Simulation summary

Formula	System	Functional	Remark	d(C–H) [Å]	d(C–O) [Å]	d(C–C) [Å]	Δz above the uppermost heavy atom of the adsorbate-free surface [Å]
amorphous SiO2 with a surface OH density of 4.1 nm⁻²	C atom (in C6H15O3Si; bonded to 2 H, O and C; one of 3 alike) of the adsorbed product of the step O-H* + Si(OEt)4 → O-Si(OEt)3* + EtOH, coverage 0.69 per nm²	r2SCAN+rVV10	one small patch, and a learned potential made the glass; the surface is metastable, as it has a lower form; the product may have lower forms	1.09	1.44	1.51	1.5